First-principles data

We ran LDA on RbKHgTe (space group F-43m) and found that its K_0 is 21 GPa. We ran PBEsol+DMFT on Ti3Se (space group Cmcm) and found that its largest screened d-shell local moment in the paramagnetic phase is 0.152 μ_B, its largest instantaneous d-electron local moment is 1.664 μ_B and its mass enhancement factor is 1.225. When MnPtO4 (space group C2/m) is calculated with HSE06+D3(BJ), the total magnetic moment per atom is 0.50 μB per atom. When Sr2Ca2PBiO (space group I4mm) is calculated with DD-r2SCANH, the calculated band-gap energy is 1.74 eV. When Ta3VMn4Co8 (space group Pm-3m) ((111) plane strained biaxially by +1.5%, remaining dimensions unchanged) is calculated with r²SCAN, the total magnetic moment per atom is 1.50 μB per atom. When ReWZr2S8 (space group P3m1) is calculated with GFN1-xTB (tight binding) (remark: doubtful: it relaxed to a cell whose proportions differ from the given one's by over 8%), the average DOS within approximately ±0.4 eV of the Fermi level is 0.463 states/eV per atom. When Ta2IrAl5 (space group C2/m) (uniaxial strain ε = +2.4% along [010]) is calculated with HSE06, the average volume per atom is 16.0 Å³ per atom. We ran PBEsol on Fe2Rh3Pt2Ni (space group Pmm2) (keeping the Fe2Co3Pt2Ni lattice) (remark: doubtful) and found that its average DOS within approximately ±0.2 eV of the Fermi level is 1.366 states/eV per atom.